DFT results

crystal  space group  method  shear modulus G [GPa]  Young's modulus [GPa]  negative ratio of transverse to axial strain  mass per unit volume [g/cm3]  incompressibility K [GPa]  universal anisotropy factor A_U
ordered Hf0.2Ti0.8Ru  P4/mmm  r2SCAN meta-GGA  113  291  0.28  9.75  224  0.42